crystal, space group, system, theory, remark, donor level (1+/0) above Ev [eV], pressure coefficient of the (+1/0) charge transition level with respect to the valence band edge [meV/GPa], "pressure coefficient of the (+1/0) transition level relative to the conduction band, as depth below the CBM [meV/GPa]"
cubic Y2O3, Ia-3, "F on O's site next to N on O's site, in its lowest form at each charge", HSE06, its two charges lie on unlike sites or axes; not checked against measurements, 2.13, -1, 30